Relaxed structures from a DFT study of randomly placed Ta atoms on Ti sites in TiSi2 (Fddd); 6.2 per 100 lattice sites, or 19% of the Ti sites

They can include metastable forms, forms that only their symmetry keeps from distorting, and reference structures, such as a clean host or a free molecule. Many lattices were held, and may come from another functional. Learned potentials proposed many of the starting structures, and made any amorphous part.

A periodic cell (140 Si, 13 Ta and 57 Ti atoms), relaxed in PBEsol with the lattice free:
210
Lattice="-4.7698 -12.2738 4.2604 4.7736 4.091 12.7846 -11.9249 8.182 4.258" pbc="T T T"
Si -1.168 -3.387 2.128
Ta -3.575 -2.047 2.13
Si -1.169 -0.703 2.128
Si -3.577 0.731 2.126
Ti -7.161 -4.092 4.247
Ti -2.383 -4.087 4.248
Si -2.364 1.302 4.238
Si -4.792 2.775 4.237
Si -4.768 -10.952 4.262
Ti -4.776 -8.182 4.264
Si -2.405 -6.842 4.262
Si -4.771 -5.423 4.261
Si -4.794 -2.788 4.279
Si -7.126 -1.307 4.277
Si -2.356 -1.311 4.275
Ti -4.758 -0.001 4.253
Ti 0.006 -0.001 4.26
Si -7.161 1.341 4.257
Si -9.53 2.762 4.259
Ti -7.155 4.091 4.26
Si -9.544 5.417 4.258
Ti -5.963 -10.225 6.382
Si -8.345 -8.882 6.388
Si -3.604 -8.921 6.368
Si -10.736 -7.475 6.386
Si -5.968 -7.479 6.385
Ti -8.353 -6.135 6.393
Ti -3.581 -6.134 6.4
Si -10.761 -4.834 6.37
Si -5.988 -4.836 6.365
Si -1.193 -4.795 6.385
Si -8.323 -3.359 6.366
Si -3.546 -3.36 6.367
Ti -10.735 -2.049 6.401
Ti -5.958 -2.043 6.403
Ti -1.19 -2.044 6.398
Si -13.119 -0.774 6.387
Si -8.377 -0.736 6.367
Si -3.575 -0.72 6.388
Si -10.707 0.74 6.365
Si -5.959 0.734 6.364
Si -1.174 0.705 6.392
Ti -13.118 2.037 6.391
Ti -8.343 2.043 6.393
Ta -3.575 2.048 6.39
Ti 1.196 2.052 6.394
Si -10.724 3.382 6.385
Si -5.979 3.391 6.388
Si -1.193 3.366 6.372
Si -8.353 4.806 6.388
Si -3.578 4.815 6.39
Ti -10.729 6.135 6.384
Ti -5.954 6.145 6.385
Si -4.782 -9.544 8.519
Ti -7.162 -8.187 8.518
Ta -2.388 -8.189 8.513
Si -9.547 -6.867 8.517
Si -4.793 -6.865 8.515
Si -11.946 -5.449 8.523
Si -7.16 -5.449 8.522
Si -2.359 -5.411 8.518
Ti -14.311 -4.097 8.527
Ta -9.544 -4.094 8.519
Ta -4.77 -4.089 8.51
Ti 0 -4.091 8.515
Si -11.949 -2.778 8.524
Si -7.152 -2.762 8.522
Si -2.363 -2.743 8.524
Si -14.334 -1.342 8.519
Si -9.543 -1.333 8.523
Si -4.742 -1.322 8.525
Si 0.009 -1.34 8.526
Ta -11.922 -0.002 8.517
Ta -7.152 -0.003 8.521
Ti -2.381 0.003 8.522
Si -4.772 1.323 8.542
Si 0.002 1.312 8.524
Si -9.537 1.36 8.52
Si 2.384 2.727 8.525
Si -11.925 2.781 8.514
Si -7.15 2.774 8.519
Si -2.379 2.779 8.544
Ti -9.535 4.094 8.523
Ti -4.766 4.082 8.52
Ta 0.001 4.086 8.533
Si -11.923 5.44 8.518
Si -7.129 5.408 8.499
Si -2.407 5.429 8.524
Si -9.562 6.863 8.5
Si -15.497 -3.38 10.649
Si -1.165 -3.35 10.634
Ti -8.347 -2.044 10.648
Si -13.117 0.774 10.647
Ti -10.735 2.049 10.648
Ti -1.183 2.048 10.647
Si -8.346 3.37 10.649
Si -10.749 4.794 10.648
Si -5.939 4.801 10.65
Si -10.744 7.475 10.649
Si -5.94 7.481 10.65
Si -8.344 8.902 10.649
Si -3.576 -7.418 10.651
Ti -5.957 -6.137 10.652
Ti -1.192 -6.141 10.656
Si -3.578 -4.851 10.651
Si -13.114 -4.803 10.651
Si -8.326 -4.818 10.673
Si -10.754 -3.357 10.675
Si -5.981 -3.358 10.673
Ti -3.573 -2.056 10.655
Ti -13.12 -2.031 10.652
Ti 1.2 -2.045 10.661
Si -10.71 -0.731 10.672
Si -5.941 -0.736 10.678
Si -1.189 -0.709 10.652
Si -8.368 0.73 10.673
Si -3.573 0.711 10.655
Si 1.197 0.706 10.654
Ti -5.969 2.043 10.651
Si -3.574 3.384 10.655
Si 1.221 3.352 10.678
Si -1.216 4.84 10.676
Ta -8.344 6.139 10.652
Ti -3.574 6.146 10.653
Si -2.38 -6.855 12.789
Si -9.545 -5.424 12.785
Si -4.799 -5.41 12.79
Si 0.007 -5.421 12.784
Ti -11.929 -4.103 12.786
Ti -7.157 -4.095 12.79
Ta -2.383 -4.086 12.788
Si -14.309 -2.778 12.778
Si -9.528 -2.766 12.786
Si -4.783 -2.74 12.787
Si 0.004 -2.73 12.785
Si -11.904 -1.343 12.78
Si -7.164 -1.328 12.785
Si -2.386 -1.313 12.782
Ti -9.533 -0.003 12.785
Ti -4.761 0.008 12.789
Ti 0.01 0 12.787
Si -11.9 1.336 12.782
Si -7.152 1.336 12.785
Si -2.359 1.32 12.764
Si 2.417 1.312 12.764
Si -9.528 2.762 12.778
Si -4.793 2.784 12.764
Si -0.021 2.784 12.766
Ti -7.155 4.095 12.773
Ti -2.39 4.086 12.79
Ti 2.384 4.083 12.797
Si -9.565 5.397 12.799
Si -4.766 5.431 12.78
Si 0.006 5.431 12.781
Si -2.387 6.847 12.786
Si -7.124 6.862 12.8
Ti -9.534 8.176 12.778
Ti -4.765 8.181 12.78
Si -7.143 9.493 12.786
Si -1.209 -7.452 14.943
Ti -3.577 -6.132 14.908
Si -5.968 -4.794 14.922
Si -1.172 -4.827 14.939
Si -8.339 -3.378 14.914
Si -3.601 -3.362 14.938
Si 1.173 -3.367 14.935
Ti -10.735 -2.041 14.913
Ti -5.964 -2.042 14.914
Ti -1.196 -2.049 14.914
Si -13.115 -0.76 14.91
Si -8.351 -0.713 14.913
Si -3.584 -0.726 14.915
Si 1.201 -0.726 14.913
Si -10.705 0.733 14.894
Si -5.984 0.703 14.91
Si -1.189 0.694 14.912
Ta -3.578 2.048 14.916
Ti -8.349 2.052 14.916
Si -10.751 3.356 14.886
Si -5.978 3.393 14.908
Si -1.189 3.4 14.914
Si -8.32 4.835 14.891
Si -3.579 4.824 14.909
Ti -5.952 6.138 14.919
Ti -1.192 6.136 14.909
Si -8.343 7.475 14.909
Si -3.574 7.487 14.913
Si -5.954 8.888 14.916
Ti -8.336 10.232 14.906
Si -2.389 -5.425 17.046
Ti -4.77 -4.096 17.049
Si -7.149 -2.762 17.044
Si -2.383 -2.76 17.046
Si -9.517 -1.36 17.042
Si -4.767 -1.34 17.046
Ta -11.918 -0.002 17.047
Ti -7.156 -0.004 17.037
Si -9.512 1.316 17.045
Si -7.124 2.748 17.04
Ta -9.535 4.093 17.038
Ti -4.759 4.086 17.029
Si -7.133 5.434 17.045
Si -9.526 6.865 17.041
Ti -7.148 8.177 17.041
Si -7.151 10.931 17.042
Si -4.793 1.296 17.06
Ti -8.344 -2.051 19.176
Si -10.703 -0.741 19.194
Si -8.345 0.695 19.175
Ti -10.731 2.039 19.169

A periodic cell (140 Si, 13 Ta and 57 Ti atoms), relaxed in PBEsol with the lattice free:
210
Lattice="-11.9355 -4.0946 -0.0063 2.3976 -12.3015 8.5275 -2.3846 8.2017 12.7887" pbc="T T T"
Ti -10.735 -6.146 2.114
Si -8.317 -4.831 2.14
Si -10.768 -3.359 2.146
Si -5.964 -3.399 2.129
Si -1.198 -3.396 2.123
Ti -8.358 -2.048 2.123
Ti -3.585 -2.05 2.128
Si -5.963 -0.726 2.126
Si -1.191 -0.708 2.132
Si -7.135 -6.886 4.231
Si -9.569 -5.417 4.231
Si 0.015 -2.775 4.23
Si -2.418 -1.309 4.242
Ti -9.543 -8.191 4.255
Si -2.406 -6.854 4.255
Si -4.774 -5.436 4.254
Si 0.005 -5.426 4.258
Ti -11.942 -4.099 4.266
Ti -7.163 -4.098 4.266
Ti -2.383 -4.091 4.26
Si -9.542 -2.767 4.259
Si -4.771 -2.758 4.258
Si -11.96 -1.348 4.259
Si -7.139 -1.35 4.256
Ti -4.776 0.009 4.256
Si -2.392 1.344 4.257
Si -8.367 -11.611 6.387
Ti -10.747 -10.246 6.384
Ta -5.967 -10.248 6.388
Si -8.381 -8.948 6.364
Si -3.544 -8.894 6.387
Si 1.22 -8.935 6.418
Si -10.729 -7.471 6.361
Si -1.213 -7.467 6.412
Si -5.919 -7.443 6.37
Ta -8.341 -6.142 6.386
Ti -3.576 -6.142 6.385
Si -1.218 -4.855 6.373
Si -10.729 -4.78 6.383
Si -5.942 -4.787 6.387
Si -8.343 -3.362 6.396
Si -3.597 -3.395 6.389
Ti -5.964 -2.05 6.39
Ta -1.19 -2.052 6.39
Ti -10.736 -2.039 6.383
Si -8.321 -0.726 6.411
Si -3.6 -0.697 6.392
Si -10.741 0.735 6.416
Si -5.961 0.714 6.396
Si -1.199 0.729 6.39
Ti -3.575 2.047 6.395
Si -1.192 3.384 6.397
Si -9.558 -15.051 8.52
Si -7.147 -13.635 8.52
Si -2.374 -13.644 8.523
Ti -9.541 -12.296 8.525
Ti -4.763 -12.293 8.521
Ti 0.014 -12.311 8.524
Si -7.172 -10.999 8.544
Si -2.347 -10.994 8.507
Si -9.546 -9.561 8.522
Si -0.003 -9.555 8.533
Si -4.743 -9.486 8.52
Ta -7.154 -8.198 8.517
Ti -2.38 -8.201 8.539
Si -9.54 -6.897 8.524
Si 0.005 -6.885 8.524
Si -4.748 -6.841 8.527
Si -11.935 -5.352 8.52
Si -7.127 -5.387 8.543
Si -2.405 -5.443 8.529
Ti -9.539 -4.106 8.522
Ti -4.772 -4.099 8.53
Ta 0.003 -4.098 8.531
Si -2.429 -2.776 8.542
Si -11.935 -2.736 8.519
Si -7.15 -2.743 8.527
Si -9.547 -1.332 8.521
Si -4.78 -1.338 8.527
Ti -11.935 0.002 8.519
Ti -7.156 0.006 8.527
Ti -2.384 0.003 8.516
Si -4.773 1.346 8.525
Si -9.536 1.35 8.529
Si -7.161 2.762 8.525
Si -2.39 2.751 8.531
Ti -4.772 4.101 8.532
Si -8.369 -13.044 10.637
Si -5.947 -11.574 10.64
Ti -1.184 -6.146 10.644
Si -10.711 -3.33 10.633
Ti -8.349 -2.04 10.649
Si -10.728 -0.692 10.648
Si -1.239 -0.721 10.645
Si -1.162 -11.597 10.656
Ti -8.339 -10.244 10.655
Ta -3.562 -10.25 10.66
Ti 1.202 -10.25 10.655
Si -10.71 -8.953 10.678
Si -5.949 -8.926 10.681
Si -1.162 -8.901 10.662
Si -8.345 -7.459 10.686
Si -3.568 -7.468 10.663
Si 1.201 -7.507 10.66
Ti -5.96 -6.152 10.657
Ta -10.744 -6.14 10.661
Si -8.329 -4.786 10.657
Si -3.583 -4.797 10.663
Si -5.957 -3.378 10.659
Si -1.232 -3.366 10.677
Ti -3.583 -2.043 10.659
Si -5.962 -0.701 10.654
Si -13.105 0.703 10.652
Si -8.346 0.712 10.656
Si -3.587 0.704 10.65
Ti -1.187 2.047 10.666
Ti -10.737 2.056 10.659
Ti -5.964 2.054 10.653
Si -8.35 3.394 10.651
Si -3.58 3.372 10.66
Si -5.99 4.8 10.652
Ta -3.582 6.151 10.656
Ta -7.151 -12.304 12.79
Si -9.532 -10.982 12.766
Si -4.761 -10.981 12.816
Si -7.157 -9.526 12.793
Si -2.35 -9.506 12.813
Ti -9.545 -8.195 12.794
Ti -4.76 -8.198 12.793
Ti 0.013 -8.194 12.8
Si -2.379 -6.851 12.789
Si -7.134 -6.844 12.798
Si -9.498 -5.408 12.81
Si -4.769 -5.437 12.792
Si -0.03 -5.425 12.775
Ta -11.924 -4.099 12.779
Ti -7.15 -4.093 12.79
Ti -2.384 -4.104 12.796
Si -4.773 -2.762 12.786
Si -0.014 -2.803 12.818
Si -9.516 -2.74 12.787
Si -2.404 -1.35 12.795
Si -11.931 -1.324 12.782
Si -7.149 -1.336 12.781
Ti -9.545 0.004 12.786
Ti -4.772 0.005 12.785
Si -11.928 1.339 12.782
Si -7.151 1.34 12.786
Si -2.408 1.351 12.786
Si -9.523 2.752 12.782
Si -4.779 2.758 12.793
Ta -11.93 4.105 12.786
Ti -7.158 4.098 12.79
Ti -2.384 4.105 12.784
Si -4.801 5.407 12.805
Si -9.52 5.451 12.789
Si -2.386 6.876 12.811
Ta -10.731 -10.239 14.913
Ti -5.958 -10.247 14.918
Si -8.321 -8.892 14.918
Si -3.576 -8.911 14.926
Si -10.727 -7.468 14.922
Si -5.949 -7.483 14.925
Si -1.208 -7.498 14.919
Ti -8.343 -6.153 14.92
Ti -3.576 -6.149 14.915
Si -10.711 -4.818 14.941
Si -5.956 -4.806 14.916
Si -1.204 -4.8 14.925
Si -8.348 -3.389 14.917
Si -3.583 -3.387 14.916
Ti -10.739 -2.048 14.903
Ti -5.962 -2.046 14.91
Ti -1.188 -2.036 14.926
Si -13.121 -0.699 14.909
Si -8.335 -0.703 14.906
Si -3.6 -0.73 14.901
Si -10.738 0.711 14.912
Si -5.965 0.71 14.917
Si -1.193 0.774 14.919
Ti -3.575 2.048 14.923
Ti -8.344 2.055 14.911
Si -5.963 3.389 14.918
Ti -7.144 -8.195 17.049
Si -7.145 -5.442 17.046
Si -2.405 -5.428 17.032
Ti 0.008 -4.106 17.049
Si -7.13 -2.791 17.025
Si -2.382 -2.778 17.048
Si -11.907 -2.748 17.045
Si -4.785 -1.354 17.048
Si -9.552 -1.31 17.013
Si -9.509 -9.511 17.067
Si -9.531 -6.856 17.052
Si -4.763 -6.854 17.051
Si 0.012 -6.927 17.052
Si -11.914 -5.445 17.051
Ti -9.531 -4.089 17.057
Ti -4.763 -4.099 17.051
Ti -7.155 -0.01 17.05
Ta -2.38 -0.004 17.056
Si -10.735 -8.92 19.157
Si -8.31 -7.463 19.165
Ti -10.726 -6.149 19.18
Ti -5.956 -6.144 19.179
Si -8.335 -4.823 19.174
Si -3.583 -4.807 19.182
Si -5.945 -3.395 19.179
Si -1.186 -3.379 19.181
Ti -3.563 -2.04 19.175

A periodic cell (140 Si, 13 Ta and 57 Ti atoms), relaxed in PBEsol with the lattice free:
210
Lattice="-11.9147 -0.005 -4.2571 -2.3899 -12.2788 8.5195 -2.3843 8.189 12.7853" pbc="T T T"
Ta -10.724 -2.044 -2.131
Si -8.327 -0.708 -2.127
Si -10.726 0.718 -2.124
Si -11.944 -5.413 -0.019
Ti -9.538 -4.102 0.002
Si -11.919 -2.818 0.001
Si -7.146 -2.757 0.005
Si -9.51 -1.314 0.02
Si -4.772 -1.338 0.005
Ti -11.92 -0.014 0.002
Ti -7.152 -0.002 0.003
Ti -2.389 0.007 -0.001
Si -9.532 1.329 0.004
Si -13.132 -7.494 2.126
Ta -10.728 -6.145 2.127
Si -13.128 -4.819 2.135
Si -8.312 -4.8 2.126
Si -10.703 -3.371 2.134
Si -5.955 -3.376 2.133
Ti -8.34 -2.05 2.133
Ta -13.111 -2.046 2.137
Ti -3.582 -2.049 2.129
Si -10.709 -0.697 2.13
Si -5.96 -0.717 2.133
Si -1.213 -0.7 2.13
Si -13.114 0.722 2.127
Si -8.336 0.704 2.132
Si -3.58 0.716 2.131
Ti -5.963 2.046 2.14
Ti -10.726 2.052 2.132
Si -13.13 3.357 2.11
Si -7.128 -6.879 4.24
Si -2.413 -1.311 4.242
Si -11.888 1.288 4.244
Si -11.923 -9.531 4.261
Ti -9.537 -8.181 4.26
Si -11.923 -6.915 4.26
Si -9.532 -5.373 4.257
Si -4.77 -5.433 4.259
Ti -11.923 -4.095 4.259
Ti -7.155 -4.097 4.266
Ti -2.388 -4.09 4.264
Si -4.772 -2.755 4.257
Si -9.529 -2.75 4.264
Si -11.894 -1.324 4.283
Si -7.148 -1.34 4.257
Ti -9.531 -0.004 4.261
Ti -4.77 0.001 4.259
Si -7.147 1.324 4.262
Si -2.39 1.332 4.258
Si -9.511 2.73 4.26
Si -4.765 2.752 4.261
Ta -11.918 4.086 4.269
Si -8.363 -11.585 6.391
Ti -10.735 -10.239 6.39
Ta -5.966 -10.235 6.394
Si -13.119 -8.916 6.394
Si -8.362 -8.916 6.388
Si -3.561 -8.894 6.391
Si -10.732 -7.49 6.391
Si -5.941 -7.467 6.391
Ta -13.117 -6.143 6.397
Ta -8.339 -6.141 6.393
Ti -3.581 -6.142 6.383
Si -10.726 -4.786 6.39
Si -5.943 -4.792 6.388
Si -13.114 -3.368 6.39
Si -8.34 -3.354 6.394
Si -3.6 -3.378 6.387
Ti -10.727 -2.05 6.397
Ti -5.962 -2.044 6.385
Si -13.108 -0.725 6.398
Si -8.332 -0.703 6.39
Si -3.598 -0.704 6.391
Si -10.702 0.703 6.396
Si -5.97 0.712 6.388
Ta -13.102 2.044 6.395
Ti -8.342 2.038 6.391
Ti -3.581 2.048 6.39
Si -10.68 3.355 6.414
Si -5.978 3.352 6.369
Si -13.129 4.849 6.419
Si -8.332 4.8 6.398
Si -7.18 -10.975 8.544
Si -2.39 -10.938 8.521
Si -14.303 -9.532 8.52
Si -9.541 -9.538 8.522
Si -4.75 -9.498 8.541
Ti -11.921 -8.189 8.517
Ti -7.153 -8.19 8.512
Ti -2.387 -8.182 8.526
Si -14.338 -6.884 8.54
Si -9.534 -6.919 8.525
Si -4.771 -6.845 8.523
Si -11.918 -5.367 8.522
Si -7.125 -5.409 8.54
Si -2.417 -5.409 8.503
Ti -14.302 -4.091 8.517
Ti -9.53 -4.098 8.522
Ti -4.77 -4.094 8.522
Si -7.126 -2.785 8.504
Si -2.414 -2.783 8.539
Si -11.925 -2.748 8.524
Si -4.769 -1.355 8.52
Si -14.304 -1.341 8.535
Si -9.556 -1.303 8.501
Ti -11.923 0.006 8.521
Ti -7.15 0 8.533
Ti -2.378 -0.003 8.521
Si -14.321 1.301 8.549
Si -9.537 1.336 8.526
Si -4.753 1.289 8.501
Si -11.896 2.781 8.546
Si -7.195 2.776 8.504
Si -2.407 2.765 8.502
Ti -14.293 4.093 8.537
Ti -9.534 4.096 8.529
Ta -4.775 4.092 8.526
Si -11.888 5.4 8.512
Si -7.17 5.437 8.526
Si -2.392 5.447 8.52
Si -9.543 6.848 8.528
Si -14.328 6.881 8.511
Si -10.73 -8.918 10.648
Si -5.969 -8.905 10.649
Si -13.106 -7.458 10.628
Si -3.603 -7.481 10.648
Si -13.162 -4.823 10.638
Si -10.724 -3.342 10.633
Ti -3.581 -10.234 10.655
Si -8.32 -7.493 10.653
Ta -10.727 -6.135 10.662
Ti -5.962 -6.141 10.662
Si -8.324 -4.811 10.651
Si -3.599 -4.8 10.657
Si -5.938 -3.387 10.657
Ti -13.109 -2.053 10.663
Ta -8.343 -2.042 10.651
Ti -3.575 -2.041 10.66
Si -10.749 -0.696 10.654
Si -5.943 -0.721 10.655
Si -13.113 0.704 10.656
Si -8.362 0.722 10.657
Si -3.572 0.698 10.656
Ti -10.723 2.046 10.66
Ta -5.959 2.05 10.653
Si -13.109 3.364 10.659
Si -8.359 3.401 10.658
Si -3.558 3.378 10.68
Si -10.709 4.804 10.662
Si -5.988 4.845 10.675
Ti -8.343 6.143 10.656
Ti -3.584 6.139 10.652
Si -5.96 7.472 10.66
Ti -9.544 -8.18 12.773
Ti -4.779 -8.19 12.774
Si -11.923 -6.888 12.807
Si -7.154 -6.855 12.785
Si -14.324 -5.42 12.788
Si -9.489 -5.407 12.808
Si -4.773 -5.427 12.787
Ta -11.92 -4.098 12.785
Ti -7.152 -4.085 12.781
Si -9.533 -2.774 12.809
Si -4.767 -2.756 12.788
Si -14.324 -2.741 12.787
Si -11.922 -1.324 12.787
Si -7.124 -1.309 12.805
Ti -14.3 0.003 12.788
Ti -9.534 -0.011 12.787
Ti -4.771 0.007 12.783
Si -11.893 1.315 12.768
Si -7.175 1.308 12.811
Si -9.533 2.752 12.788
Si -4.756 2.785 12.812
Ti -7.152 4.086 12.788
Si -4.769 5.436 12.789
Si -5.945 -7.442 14.888
Ti -8.34 -6.151 14.922
Ti -13.114 -6.137 14.909
Ti -3.582 -6.139 14.919
Si -15.493 -4.793 14.922
Si -10.709 -4.834 14.94
Si -5.963 -4.8 14.911
Si -13.138 -3.36 14.939
Si -8.34 -3.381 14.918
Si -3.586 -3.373 14.911
Ti -10.739 -2.053 14.913
Ti -15.496 -2.047 14.916
Ti -5.957 -2.048 14.917
Si -13.112 -0.729 14.919
Si -8.339 -0.716 14.916
Si -3.582 -0.711 14.915
Si -10.712 0.709 14.915
Si -5.957 0.718 14.917
Ti -3.579 2.046 14.915
Ti -8.342 2.054 14.917
Si -5.972 3.383 14.923
Si -3.604 4.808 14.914
Si -7.161 -5.407 17.042
Ti -9.534 -4.086 17.05
Ti -4.773 -4.094 17.044
Si -11.92 -2.76 17.046
Si -7.129 -2.774 17.029
Si -9.561 -1.313 17.023
Si -4.774 -1.332 17.042
Ti -7.154 -0.005 17.046
Si -4.774 1.34 17.04
Ti -14.312 -4.097 17.057
Si -5.946 -3.382 19.177
